Computed values

r2SCAN gives Mg3TaPt12 (P4/mmm) a crystallographic density Dx of 17.64 g/cm^3, an energy above the convex hull of competing phases of 4 meV/atom, a cohesive energy per atom of 5.77 eV atom⁻¹ and a D(EF) of 0.72 per eV per atom.